Simulation summary

Formula	Case	Functional	Remark	Shift of the vacuum level by the adsorbate (relative to the adsorbate-free surface) [eV]
HfO2(-111) (monoclinic, hydroxylated, 2.3 terminal OH nm⁻² + 2.3 bridging OH nm⁻²)	adsorbed product of the step O-Sn(NMe2)3* + H2O → O-Sn(NMe2)2(OH)* + HNMe2 (earlier: Sn(NMe2)4 binds at O-H and loses NMe2 as HNMe2), adsorbate coverage of 0.76 per nm²	r²SCAN on r²SCAN+rVV10 geometries	the product may have lower forms	-0.59